{"formula": "vacancy-ordered double perovskite cesium hexachlorostannate", "sg": "Fm-3m, No. 225", "xc": "PBEsol", "VRH shear modulus G [GPa]": 6.03, "Young's modulus E in the Hill approximation [GPa]": 15.26, "C11 [GPa]": 17.03, "C12 [GPa]": 7.76, "C44 [GPa]": 7.19, "Poisson's ratio (Voigt–Reuss–Hill average)": 0.266}
{"formula": "MgZnF4(100) surface", "sg": "Cmmm, No. 65", "case": "12.9 Å film", "xc": "PET-MAD-S 1.6 (machine-learned potential)", "specific surface energy [J/m²]": 0.6}
{"formula": "Cu2TlSe2(100) surface", "sg": "I4/mmm, No. 139", "case": "5.7 Å film", "xc": "PET-MAD-S 1.6 (machine-learned potential)", "specific surface energy [J/m²]": 0.4}
{"formula": "ZrWC2(11-20) surface", "sg": "P-6m2, No. 187", "case": "9.1 Å film", "xc": "PBEsol", "specific surface energy [J/m²]": 2.7}
{"formula": "IrNiGaBi(010) surface", "sg": "Pmn2_1, No. 31", "case": "10.5 Å film", "xc": "r2SCAN", "work function φ [eV]": 4.3}
{"formula": "RbCu4S3", "sg": "P4/mmm, No. 123", "case": "neutral Cu vacancy, 32-atom cell", "xc": "PBE", "mean outward displacement of first-shell atoms from the defect site [Å]": -0.009, "max. displacement of host atoms [Å]": 0.156}
{"formula": "pyrite-type platinum diantimonide", "case": "neutral Pt vacancy, 24-atom cell, Pt-rich", "xc": "PBEsol", "energy of formation [eV]": 3.3}
{"formula": "InGaN2(11-20) surface", "sg": "R-3m, No. 166", "case": "9.4 Å film", "xc": "PBEsol", "⟨d_NN⟩ [Å]": 2.033, "height difference between the highest and lowest nuclei in the film [Å]": 8.362, "shortest interatomic distance [Å]": 1.932}
{"formula": "4H-silver(0001) surface", "sg": "P6_3/mmc, No. 194", "case": "7.0 Å film", "xc": "LDA", "remark": "doubtful: the k-mesh, or the interpolation on it, may be too coarse", "density of states N(E) averaged over approximately E_F ± 0.2 eV [states/eV per atom]": 0.308}
{"formula": "Ba2AlTaO6", "sg": "P4/mmm", "case": "Pb substituting for Al, 1 in 4", "xc": "r²SCAN+rVV10", "cell spin magnetic moment [μB]": 1, "largest single-site spin moment (m_max) [μB]": 0.249}
{"formula": "orthorhombic indium monosulfide(001) surface", "sg": "Pnnm, No. 58", "case": "3.9 Å film", "xc": "HSE06@PBE", "IP [eV]": 5.9}
{"formula": "ZrCoNiSi2(100) surface", "sg": "I-4m2, No. 119", "case": "7.4 Å film", "xc": "MACE-MPA-0 (machine-learned potential)", "specific surface energy [J/m²]": 2.1}